Simulation summary

solid Os(acac)3, molecular crystal, space group P21/c, 4 formula units per primitive cell, hypothetical packing copied from the Ru analogue, an ordered model of a disordered crystal by r2SCAN+rVV10//rev-vdW-DF2 (remark: the same calculation in rev-vdW-DF2 missed its lab check on differences between like compounds) → magnitude of the static lattice energy (vibrations neglected) 153.8 kJ mol⁻¹, subl. enthalpy (298 K, ΔE_static − 2RT approximation) 148.9 kJ mol⁻¹
solid Ca(diglyme)(C2H12B2N)2 (C2H12B2N has SMILES [BH3-][N+]([BH3-])(C)C), molecular crystal, space group Pnma, 4 formula units per primitive cell by r2SCAN-D4//rev-vdW-DF2 (remark: the same calculation in rev-vdW-DF2 missed its lab check on differences between like compounds) → magnitude of the static lattice energy (vibrations neglected) 127.7 kJ mol⁻¹, subl. enthalpy (298 K, ΔE_static − 2RT approximation) 122.7 kJ mol⁻¹, D4 term of the sublimation energy excluding zero-point and thermal effects 68.2 kJ mol⁻¹
solid Ti(C12H26N2O2)(OiPr)2 (C12H26N2O2 has SMILES CN(CCN(C)CC(C)(C)[O-])CC(C)(C)[O-]), molecular solid crystallizing in P-1, primitive cell containing 2 formula units by r2SCAN+rVV10//rev-vdW-DF2 (remark: the same calculation in rev-vdW-DF2 missed its lab check on differences between like compounds) → magnitude of the static lattice energy (vibrations neglected) 129.0 kJ mol⁻¹, subl. enthalpy (298 K, ΔE_static − 2RT approximation) 124.0 kJ mol⁻¹
solid Zr(C7H14NO)4 (C7H14NO has SMILES CC(C)N=C([O-])C(C)C), molecular crystal, space group P-1, 4 formula units per primitive cell by r2SCAN-D4//rev-vdW-DF2 (remark: the same calculation in rev-vdW-DF2 missed its lab check on differences between like compounds) → magnitude of the static lattice energy (vibrations neglected) 134.0 kJ mol⁻¹, subl. enthalpy (298 K, ΔE_static − 2RT approximation) 129.0 kJ mol⁻¹, D4 term of the sublimation energy excluding zero-point and thermal effects 101.0 kJ mol⁻¹
solid Mo(C4H7)(C5H5)(CO)2 (C4H7 has SMILES C=C([CH2-])C), molecular crystal, space group P21/c, Z = 4 in the primitive cell, hypothetical structure based on the Cr analogue by r2SCAN-D4//rev-vdW-DF2 (remark: the same calculation in rev-vdW-DF2 missed its lab check on differences between like compounds) → magnitude of the static lattice energy (vibrations neglected) 94.6 kJ mol⁻¹, subl. enthalpy (298 K, ΔE_static − 2RT approximation) 89.7 kJ mol⁻¹, D4 term of the sublimation energy excluding zero-point and thermal effects 52.0 kJ mol⁻¹
solid W(C5H15N2Si)(NtBu)2Br (C5H15N2Si has SMILES CN(C)[N-][Si](C)(C)C), molecular solid, space group P21/c, 4 f.u. per primitive cell, ordered approximation to the disordered crystal by r2SCAN-D4//rev-vdW-DF2 (remark: the same calculation in rev-vdW-DF2 missed its lab check on differences between like compounds) → magnitude of the static lattice energy (vibrations neglected) 104.2 kJ mol⁻¹, subl. enthalpy (298 K, ΔE_static − 2RT approximation) 99.3 kJ mol⁻¹, D4 term of the sublimation energy excluding zero-point and thermal effects 70.6 kJ mol⁻¹
solid Zr(mmp)2(OtBu)2, molecular crystal, space group P212121, 4 formula units per primitive cell, an ordered model of a disordered crystal by rev-vdW-DF2 (remark: this method missed its lab check on differences between like compounds; this functional's sublimation energies depend on the pseudopotentials) → magnitude of the static lattice energy (vibrations neglected) 130.5 kJ mol⁻¹, subl. enthalpy (298 K, ΔE_static − 2RT approximation) 125.5 kJ mol⁻¹, energy required to separate the crystal into isolated molecules frozen at their crystal geometry 139.9 kJ mol⁻¹, energy change on relaxing an isolated molecule from its crystal geometry -9.4 kJ mol⁻¹
sublimation 2 Al(C7H18N2)H3(s) → Al2C14H42N4(g) (C7H18N2 has SMILES CN(C)CCCN(C)C), chain structure, space group Pbca, 8 formula units per primitive cell by rev-vdW-DF2 (remark: this method missed its lab check on differences between like compounds; this functional's sublimation energies depend on the pseudopotentials) → magnitude of the static lattice energy (vibrations neglected) 175.0 kJ mol⁻¹, subl. enthalpy (298 K, ΔE_static − 2RT approximation) 170.0 kJ mol⁻¹
solid Mo(C12H18)(CO)3 (C12H18 has SMILES Cc1c(C)c(C)c(C)c(C)c1C), molecular crystal, space group Pbca, 8 formula units per primitive cell, hypothetical packing copied from the Cr analogue by PBE0-D4//rev-vdW-DF2 (remark: the same calculation in rev-vdW-DF2 missed its lab check on differences between like compounds) → magnitude of the static lattice energy (vibrations neglected) 113.8 kJ mol⁻¹, subl. enthalpy (298 K, ΔE_static − 2RT approximation) 108.9 kJ mol⁻¹, D4 term of the sublimation energy excluding zero-point and thermal effects 106.9 kJ mol⁻¹
solid Nb(NtBu)(NMe2)3, molecular solid, space group R-3, 2 f.u. per primitive cell, ordered approximation to the disordered crystal by r2SCAN+rVV10//rev-vdW-DF2 (remark: the same calculation in rev-vdW-DF2 missed its lab check on differences between like compounds) → magnitude of the static lattice energy (vibrations neglected) 105.6 kJ mol⁻¹, enthalpy of sublimation at 298 K 101.3 kJ mol⁻¹
sublimation 1/3 Al3(NMe2)3H6(s) → AlC2H8N(g), molecular solid crystallizing in P21/c, primitive cell containing 4 formula units by r2SCAN-D4//rev-vdW-DF2 (remark: the same calculation in rev-vdW-DF2 missed its lab check on differences between like compounds) → magnitude of the static lattice energy (vibrations neglected) 162.6 kJ mol⁻¹, enthalpy of sublimation at 298 K 155.9 kJ mol⁻¹
1/4 Nb4Cl16F4(s) → NbCl4F(g), molecular crystal, space group P-1, Z = 1 in the primitive cell by r2SCAN-D4//rev-vdW-DF2 (remark: the same calculation in rev-vdW-DF2 missed its lab check on differences between like compounds) → magnitude of the static lattice energy (vibrations neglected) 86.7 kJ mol⁻¹, enthalpy of sublimation at 298 K 82.2 kJ mol⁻¹
solid Zr(C14H20OSi2)Br2 (C14H20OSi2 has SMILES C[Si](C)(O[Si](C)(C)[c-]1cccc1)[c-]1cccc1), molecular solid crystallizing in P21/c, primitive cell containing 4 formula units by PBE0-D4//rev-vdW-DF2 (remark: the same calculation in rev-vdW-DF2 missed its lab check on differences between like compounds) → magnitude of the static lattice energy (vibrations neglected) 127.1 kJ mol⁻¹, subl. enthalpy (298 K, ΔE_static − 2RT approximation) 122.1 kJ mol⁻¹, D4 term of the sublimation energy excluding zero-point and thermal effects 128.3 kJ mol⁻¹
the sublimation 1/2 Ga2I6(s) → GaI3(g), molecular crystal, space group P21/c, 2 formula units per primitive cell by PBE0-D4//rev-vdW-DF2 (remark: the same calculation in rev-vdW-DF2 missed its lab check on differences between like compounds) → magnitude of the static lattice energy (vibrations neglected) 123.6 kJ mol⁻¹, enthalpy of sublimation at 298 K 118.7 kJ mol⁻¹
solid Al(C5H6ClO2)3 (C5H6ClO2 has SMILES CC(=O)C(Cl)=C(C)[O-]), molecular solid crystallizing in C2/c, primitive cell containing 2 formula units by PBE0-D4//rev-vdW-DF2 (remark: the same calculation in rev-vdW-DF2 missed its lab check on differences between like compounds) → magnitude of the static lattice energy (vibrations neglected) 131.5 kJ mol⁻¹, subl. enthalpy (298 K, ΔE_static − 2RT approximation) 126.5 kJ mol⁻¹, D4 term of the sublimation energy excluding zero-point and thermal effects 154.7 kJ mol⁻¹
sublimation of In2I6, molecular crystal, space group P21/c, Z = 2 in the primitive cell, hypothetical structure based on the Ga analogue by r2SCAN+rVV10//rev-vdW-DF2 (remark: the same calculation in rev-vdW-DF2 missed its lab check on differences between like compounds; the real compound may be bridged, and far less volatile) → magnitude of the static lattice energy (vibrations neglected) 125.3 kJ mol⁻¹, enthalpy of sublimation at 298 K 120.3 kJ mol⁻¹
the sublimation Cu2(C14H25N2O)2(s) → Cu2(C14H25N2O)2(g) (C14H25N2O has SMILES COC(=NC1CCCCC1)[N-]C1CCCCC1), molecular crystal, space group P21/c, 2 formula units per primitive cell by rev-vdW-DF2 (remark: this method missed its lab check on differences between like compounds; this functional's sublimation energies depend on the pseudopotentials) → magnitude of the static lattice energy (vibrations neglected) 211.5 kJ mol⁻¹, enthalpy of sublimation at 298 K 208.4 kJ mol⁻¹, energy required to separate the crystal into isolated molecules frozen at their crystal geometry 216.9 kJ mol⁻¹, energy change on relaxing an isolated molecule from its crystal geometry -5.4 kJ mol⁻¹
the sublimation 1/2 Ti2(C6H12O2)2(dmae)4(s) → TiC14H32N2O4(g) (C6H12O2 has SMILES CC(C)([O-])C(C)(C)[O-]), molecular crystal, space group P-1, 1 formula unit per primitive cell by PBE0-D4//rev-vdW-DF2 (remark: the same calculation in rev-vdW-DF2 missed its lab check on differences between like compounds) → magnitude of the static lattice energy (vibrations neglected) 99.4 kJ mol⁻¹, subl. enthalpy (298 K, ΔE_static − 2RT approximation) 94.5 kJ mol⁻¹
crystalline BiCl3, molecular crystal, space group Pnma by rev-vdW-DF2 (remark: this method missed its lab check on differences between like compounds; the crystal's bond lengths may be wrong, to judge by measurements; the molecule's bonding changes as it leaves the crystal; this functional's sublimation energies depend on the pseudopotentials) → magnitude of the static lattice energy (vibrations neglected) 123.8 kJ mol⁻¹, enthalpy of sublimation at 298 K 119.1 kJ mol⁻¹, energy required to separate the crystal into isolated molecules frozen at their crystal geometry 195.9 kJ mol⁻¹, energy change on relaxing an isolated molecule from its crystal geometry -72.1 kJ mol⁻¹
the sublimation 1/2 Cu2(C15H28N3)2(s) → CuC15H28N3(g) (C15H28N3 has SMILES CN(C)C(=NC1CCCCC1)[N-]C1CCCCC1), molecular crystal, space group P-1, 2 formula units per primitive cell by rev-vdW-DF2 (remark: this method missed its lab check on differences between like compounds; this functional's sublimation energies depend on the pseudopotentials) → magnitude of the static lattice energy (vibrations neglected) 323.9 kJ mol⁻¹, subl. enthalpy (298 K, ΔE_static − 2RT approximation) 318.9 kJ mol⁻¹
crystalline Co(SiF3)(CO)4, molecular crystal, space group Cmce, 4 formula units per primitive cell by PBE0-D4//rev-vdW-DF2 (remark: the same calculation in rev-vdW-DF2 missed its lab check on differences between like compounds) → magnitude of the static lattice energy (vibrations neglected) 70.8 kJ mol⁻¹, enthalpy of sublimation at 298 K 66.0 kJ mol⁻¹, D4 term of the sublimation energy excluding zero-point and thermal effects 68.5 kJ mol⁻¹
solid C9H27ClGe4 (SMILES [CH3][Ge]([CH3])([CH3])[Ge]([Cl])([Ge]([CH3])([CH3])[CH3])[Ge]([CH3])([CH3])[CH3]), molecular crystal, space group Pa-3, 8 formula units per primitive cell, hypothetical packing copied from the Si analogue by PBE0-D4//rev-vdW-DF2 (remark: the same calculation in rev-vdW-DF2 missed its lab check on differences between like compounds) → magnitude of the static lattice energy (vibrations neglected) 96.1 kJ mol⁻¹, subl. enthalpy (298 K, ΔE_static − 2RT approximation) 91.2 kJ mol⁻¹, D4 term of the sublimation energy excluding zero-point and thermal effects 104.2 kJ mol⁻¹
the sublimation 1/3 Cu3(C5ClF6N2)3(s) → CuC5ClF6N2(g) (C5ClF6N2 has SMILES FC(F)(F)c1n[n-]c(C(F)(F)F)c1Cl), molecular crystal, space group P-1, 2 formula units per primitive cell, an ordered model of a disordered crystal by PBE0-D4//rev-vdW-DF2 (remark: the same calculation in rev-vdW-DF2 missed its lab check on differences between like compounds) → magnitude of the static lattice energy (vibrations neglected) 290.2 kJ mol⁻¹, subl. enthalpy (298 K, ΔE_static − 2RT approximation) 285.3 kJ mol⁻¹
solid W(C4H6F3O)4O (C4H6F3O has SMILES CC(C)([O-])C(F)(F)F), molecular solid crystallizing in C2/c, primitive cell containing 2 formula units by r2SCAN-D4//rev-vdW-DF2 (remark: the same calculation in rev-vdW-DF2 missed its lab check on differences between like compounds) → magnitude of the static lattice energy (vibrations neglected) 115.4 kJ mol⁻¹, enthalpy of sublimation at 298 K 111.3 kJ mol⁻¹, D4 term of the sublimation energy excluding zero-point and thermal effects 73.5 kJ mol⁻¹